4H-silicon carbide in P63mc, No. 186, Sc-Al pair (Sc_Si–Al_Si), 4H polytype, charge -1, spin 1/2, on the hexagonal site of Si and the quasi-cubic site of Si, about Cs symmetry, nucleus: C with 2 Si at 1.83 Å, 1 Al at 1.99 Å and 1 Sc at 2.14 Å, with the most spin; r²SCAN on HSE06 geometries (remark: in a test radical the isotropic part was over 25% off the all-electron value); isotropic ¹³C hyperfine coupling constant 95.1 MHz; axial component b of the carbon-13 hyperfine tensor (A∥ = a + 2b) 55.6 MHz
diamond (carbon), Mg-Be pair (Mg_C–Be_C), charge +1, spin 1/2, about Cs symmetry, nucleus: C with 4 C at 1.54 to 1.55 Å, 2.39 Å from the atom with the most spin, mean of 2 alike; r²SCAN on HSE06 geometries (remark: in a test radical the isotropic part was over 25% off the all-electron value); isotropic ¹³C hyperfine coupling constant 22.1 MHz; axial component b of the carbon-13 hyperfine tensor (A∥ = a + 2b) 4.52 MHz